{"compound": "tetragonal AgInSb", "space_group": "I4mm, #107", "method": "HSE06", "DOS near E_F (about ±0.2 eV) [states/eV per atom]": 0.367, "avg. Fermi velocity v_F [10⁵ m/s]": 10.17}
{"compound": "hexagonal TiAuAl", "space_group": "P63/mmc, #194", "system": "under biaxial strain of +1.5% in the (10-10) plane", "method": "HSE06", "DOS near E_F (about ±0.2 eV) [states/eV per atom]": 0.572, "strain energy [meV/atom]": 5.508, "mean in-plane stress σ_∥ (positive = tensile) [GPa]": 3.761}
{"compound": "rhombohedral Sr2N (distrontium nitride)", "space_group": "R-3m, #166", "method": "optB88-vdW", "DOS near E_F (about ±0.2 eV) [states/eV per atom]": 0.327, "avg. Fermi velocity v_F [10⁵ m/s]": 4.605}
{"compound": "hexagonal ZnPd3", "space_group": "P63/mmc, #194", "method": "PBEsol", "DOS near E_F (about ±0.2 eV) [states/eV per atom]": 1.079}
{"compound": "MoAs2", "space_group": "Cmc21", "method": "rMS-RPBEl", "DOS near E_F (about ±0.2 eV) [states/eV per atom]": 0.176}
{"compound": "tetragonal Sc2Pd2Pb", "space_group": "P4/mbm, #127", "system": "under biaxial strain of +3% in the (110) plane, other dimensions fixed", "method": "r2SCAN+SOC", "DOS near E_F (about ±0.2 eV) [states/eV per atom]": 0.539}
{"compound": "tetragonal Zr4FeCo", "space_group": "I422, #97", "method": "WC", "DOS near E_F (about ±0.2 eV) [states/eV per atom]": 0.942}
{"compound": "trigonal Ge2HgS2Te", "space_group": "P-3m1, #164", "method": "PBEsol", "DOS near E_F (about ±0.2 eV) [states/eV per atom]": 0.176}
{"compound": "rhombohedral Pb2MgSn2S5", "space_group": "R-3m, #166", "method": "PBEsol", "DOS near E_F (about ±0.2 eV) [states/eV per atom]": 0.027}
{"compound": "monoclinic La4SnPTe2", "space_group": "P2/m, #10", "method": "r2SCAN+SOC", "DOS near E_F (about ±0.2 eV) [states/eV per atom]": 0.349}
{"compound": "MgO4", "space_group": "P2/m", "method": "r2SCAN+D3(BJ)", "remark": "doubtful: a missing or small moment may come from starting with too little spin, or none", "DOS near E_F (about ±0.2 eV) [states/eV per atom]": 0.359}
{"compound": "tetragonal BaScTi2O6", "space_group": "P4/mmm, #123", "system": "lattice parameters set to BaLaTi2O6 values", "method": "r2SCAN", "DOS near E_F (about ±0.2 eV) [states/eV per atom]": 0.439}
{"compound": "Nb2Mo2AgCu3", "space_group": "P4mm", "system": "+0.8% biaxial strain in the (001) plane", "method": "AM05", "DOS near E_F (about ±0.2 eV) [states/eV per atom]": 0.788}
{"compound": "trigonal Pd2AuAgSn4", "space_group": "P-3m1, #164", "method": "HSE06", "DOS near E_F (about ±0.2 eV) [states/eV per atom]": 0.294}
{"compound": "tetragonal BaLaSn2O6", "space_group": "P4/mmm, #123", "method": "HSE06", "remark": "doubtful", "DOS near E_F (about ±0.2 eV) [states/eV per atom]": 0.089}
{"compound": "hexagonal SrAuNi4", "space_group": "P-6m2, #187", "method": "r2SCAN", "DOS near E_F (about ±0.2 eV) [states/eV per atom]": 0.797, "spin polarization around the Fermi energy [%]": -66.18, "maximum spin magnetic moment on a single atom [Bohr magnetons]": 0.588}
{"compound": "monoclinic CoPd2", "space_group": "C2/m, #12", "system": "moments aligned ferromagnetically", "method": "HSE06", "DOS near E_F (about ±0.2 eV) [states/eV per atom]": 0.305, "spin polarization around the Fermi energy [%]": -31.98, "maximum spin magnetic moment on a single atom [Bohr magnetons]": 2.482}
{"compound": "L10 AuCu", "system": "+1.6% [110] uniaxial strain", "method": "TPSS", "DOS near E_F (about ±0.2 eV) [states/eV per atom]": 0.301, "strain energy [meV/atom]": 0.880, "σ (uniaxial, tension positive) [GPa]": 0.203}
{"compound": "monoclinic Al2ZrTaN4", "space_group": "P2/m, #10", "method": "r2SCAN", "DOS near E_F (about ±0.2 eV) [states/eV per atom]": 0.245}
{"compound": "NdNiO2", "space_group": "P4/mmm", "method": "PBEsol", "DOS near E_F (about ±0.2 eV) [states/eV per atom]": 1.768, "avg. Fermi velocity v_F [10⁵ m/s]": 0.913, "spin polarization around the Fermi energy [%]": 86.23, "maximum spin magnetic moment on a single atom [Bohr magnetons]": 2.960}
{"compound": "tetragonal Ti3Ru4", "space_group": "I4/mmm, #139", "method": "LAK", "DOS near E_F (about ±0.2 eV) [states/eV per atom]": 0.967}
{"compound": "NbPdAg", "space_group": "I4mm", "method": "r2SCAN", "remark": "doubtful: the average over energy may be far from the value at the Fermi level itself, and can even change the other way", "DOS near E_F (about ±0.2 eV) [states/eV per atom]": 0.542}
{"compound": "hexagonal ScSb (scandium monoantimonide)", "space_group": "P63/mmc, #194", "system": "wurtzite starting geometry", "method": "PBEsol", "DOS near E_F (about ±0.2 eV) [states/eV per atom]": 0.124, "G_H [GPa]": 10.02, "Hill Young's modulus E_H [GPa]": 28.28, "E − E_rocksalt [meV/atom]": 268.0, "isotropic Poisson ratio (VRH)": 0.411}
{"compound": "tetragonal TaNi6Cd", "space_group": "P4/mmm, #123", "system": "under biaxial strain of -1% in the (001) plane", "method": "r2SCAN", "DOS near E_F (about ±0.2 eV) [states/eV per atom]": 0.805, "strain energy [meV/atom]": 2.069, "mean in-plane stress σ_∥ (positive = tensile) [GPa]": -2.515}
{"compound": "orthorhombic In4Co", "space_group": "Ibam, #72", "system": "lattice parameters set to Mg4Co values", "method": "HSE06", "remark": "doubtful", "DOS near E_F (about ±0.2 eV) [states/eV per atom]": 0.320, "spin polarization around the Fermi energy [%]": -0.51, "maximum spin magnetic moment on a single atom [Bohr magnetons]": 1.625}
{"compound": "cubic Ca8Pt", "space_group": "Fm-3m, #225", "system": "lattice parameters set to Ca8Co values", "method": "LDA", "remark": "doubtful", "DOS near E_F (about ±0.2 eV) [states/eV per atom]": 0.993}
{"compound": "trigonal Ga2AlN2Sb", "space_group": "P3m1, #156", "method": "HSE06", "DOS near E_F (about ±0.2 eV) [states/eV per atom]": 0.128}
{"compound": "hexagonal Ca2PdCuP2", "space_group": "P-6m2, #187", "system": "under biaxial strain of +1% in the (0001) plane", "method": "HSE06", "DOS near E_F (about ±0.2 eV) [states/eV per atom]": 0.142}
{"compound": "monoclinic Co3PdNi4", "space_group": "C2/m, #12", "method": "AM05", "DOS near E_F (about ±0.2 eV) [states/eV per atom]": 1.141, "spin polarization around the Fermi energy [%]": -71.92, "maximum spin magnetic moment on a single atom [Bohr magnetons]": 1.716}
{"compound": "Li2RhGa", "space_group": "F-43m", "system": "+2.4% biaxial strain in the (001) plane, other dimensions held", "method": "rev-vdW-DF2", "DOS near E_F (about ±0.2 eV) [states/eV per atom]": 0.350, "avg. Fermi velocity v_F [10⁵ m/s]": 7.353, "strain energy [meV/atom]": 8.446, "mean in-plane stress σ_∥ (positive = tensile) [GPa]": 3.896}
{"compound": "TaW3Cu2", "space_group": "Cmmm", "system": "+3% uniaxial strain along [010]", "method": "r2SCAN", "DOS near E_F (about ±0.2 eV) [states/eV per atom]": 0.694, "strain energy [meV/atom]": 11.03, "σ (uniaxial, tension positive) [GPa]": 8.036}
{"compound": "orthorhombic Ti2Co7", "space_group": "Fmmm, #69", "method": "LDA", "DOS near E_F (about ±0.2 eV) [states/eV per atom]": 1.517, "spin polarization around the Fermi energy [%]": -43.19, "maximum spin magnetic moment on a single atom [Bohr magnetons]": 1.099}